DFT results

Within r2SCAN+rVV10, a-ZnO-In2O3-Ga2O3 (24 mol% In2O3 and 13 mol% Ga2O3, balance ZnO) (remark: a learned potential made the glass) is found to have a harmonic heat capacity (500 K) of 0.496 J/(g K) and a harmonic heat capacity (600 K) of 0.510 J/(g K).
Within r2SCAN+rVV10, a-HfO2-ZrO2-La2O3 (molar ratio 85.4:10.4:4.2) (remark: a learned potential made the glass) is found to have a harmonic heat capacity (500 K) of 0.334 J/(g K) and a harmonic heat capacity (600 K) of 0.345 J/(g K).
Within r2SCAN meta-GGA, amorphous W56N39Mo5 (remark: a learned potential made the glass) is found to have a harmonic heat capacity (500 K) of 0.202 J/(g K) and a harmonic heat capacity (600 K) of 0.207 J/(g K).
a-As48Se26Te18Si8 was studied in r2SCAN+rVV10 (remark: a learned potential made the glass), where its harmonic heat capacity (100 K) equals 0.208 J/(g K), its harmonic heat capacity (150 K) equals 0.248 J/(g K), its harmonic heat capacity (200 K) equals 0.269 J/(g K), its harmonic heat capacity (250 K) equals 0.280 J/(g K), its harmonic heat capacity (300 K) equals 0.287 J/(g K) and its harmonic heat capacity (400 K) equals 0.295 J/(g K).
a-HfO0.88N0.75 was studied in r2SCAN+rVV10 (remark: a learned potential made the glass), where its harmonic heat capacity (500 K) equals 0.288 J/(g K) and its harmonic heat capacity (600 K) equals 0.297 J/(g K).
Within r2SCAN+rVV10, a-Nb2O5-HfO2-La2O3-TiO2 (molar ratio 28.6:42.9:14.3:14.3) (remark: a learned potential made the glass) is found to have a harmonic heat capacity (500 K) of 0.438 J/(g K) and a harmonic heat capacity (600 K) of 0.453 J/(g K).
amorphous Co66Ta17B11Ga6 alloy was studied in r2SCAN meta-GGA (remark: a learned potential made the glass), where its harmonic heat capacity (100 K) equals 0.175 J/(g K), its harmonic heat capacity (150 K) equals 0.234 J/(g K), its harmonic heat capacity (200 K) equals 0.267 J/(g K), its harmonic heat capacity (250 K) equals 0.286 J/(g K), its harmonic heat capacity (300 K) equals 0.298 J/(g K) and its harmonic heat capacity (400 K) equals 0.312 J/(g K).
a-Se61Sb25As14 was studied in r2SCAN+rVV10 (remark: a learned potential made the glass), where its harmonic heat capacity (100 K) equals 0.209 J/(g K), its harmonic heat capacity (150 K) equals 0.242 J/(g K), its harmonic heat capacity (200 K) equals 0.257 J/(g K), its harmonic heat capacity (250 K) equals 0.264 J/(g K), its harmonic heat capacity (300 K) equals 0.269 J/(g K) and its harmonic heat capacity (400 K) equals 0.274 J/(g K).